Computed values

We ran r2SCANh on Zn4Be12PoSe15 (space group Cm) and found that its enthalpy of formation is -0.9 eV/atom.

When Ni2PtGa3 (space group P6/mmm) is calculated with r2SCAN, the enthalpy of formation is -0.5 eV/atom.

We ran r2SCAN on Ba2Zr11ZnAl2Bi2 (space group I4/mmm) and found that its enthalpy of formation is -0.4 eV/atom.

We ran r2SCAN+rVV10 on Cs2S8O25 (space group P-1) and found that its enthalpy of formation is -1.4 eV/atom.

We ran r2SCAN on CeHf7O16 (space group P1) and found that its enthalpy of formation is -3.7 eV/atom.

We ran r2SCAN on Sr2CuGaO3S (space group P4/nmm) and found that its enthalpy of formation is -2.2 eV/atom.

We ran HSE06+D3 on LuAlTe3 (space group Pnma) and found that its enthalpy of formation is -1.0 eV/atom.

We ran r2SCAN on SrMg3Hf4O12 (space group R3) and found that its enthalpy of formation is -3.4 eV/atom.

When MgAl2Se4 (space group I-4) is calculated with r2SCAN+rVV10, the enthalpy of formation is -1.2 eV/atom.

When Ba3Lu3H2O6F (space group C2) is calculated with r2SCAN, the enthalpy of formation is -3.0 eV/atom.

When ScTa2N2 (space group R-3m) is calculated with r2SCAN, the enthalpy of formation is -1.5 eV/atom.

We ran r2SCAN on SrZnF4 (space group I41/a) and found that its enthalpy of formation is -3.4 eV/atom.

When NaLaTa2O7 (space group Imma) is calculated with r2SCAN, the enthalpy of formation is -3.2 eV/atom.

When tungsten dioxide (space group P63/mmc) is calculated with HSE06+D3, the enthalpy of formation is -1.8 eV/atom. When WO2 (P21/c) is measured, the formation enthalpy is -589.5 kJ/mol, or -2.037 eV/atom (298.15 K).

We ran r2SCAN on Ir2Si (space group R-3m) and found that its enthalpy of formation is -0.2 eV/atom.

We ran r2SCAN+D4 on GeSi3As (space group P-3m1) and found that its enthalpy of formation is 0.0 eV/atom.

When Mg2SeS (space group P4/mmm) is calculated with r2SCAN, the enthalpy of formation is -1.6 eV/atom.

When BaCaY2F10 (space group Cmc21) is calculated with r2SCAN+rVV10, the enthalpy of formation is -4.4 eV/atom.

We ran r2SCAN0 on LiSr15(O2)16 (space group Cm) and found that its enthalpy of formation is -2.0 eV/atom.

We ran r2SCAN+rVV10 on Td-tungsten ditelluride and found that its enthalpy of formation is -0.1 eV/atom. In the lab, WTe2 (Pmn21) shows a formation enthalpy of -38 kJ/mol (single crystal, 298.15 K, fluorine combustion calorimetry).

When NaAlSe2 (space group I4/mcm) is calculated with r2SCAN+rVV10, the enthalpy of formation is -1.2 eV/atom.

When NbNF (space group P4/mmm) is calculated with r2SCAN, the enthalpy of formation is -2.1 eV/atom.

When PtSc15Ge8Se32 (space group C2/m) is calculated with r2SCANh, the enthalpy of formation is -1.3 eV/atom.

We ran PBEsol on VCoB3 (space group Cmcm) and found that its enthalpy of formation is -0.7 eV/atom.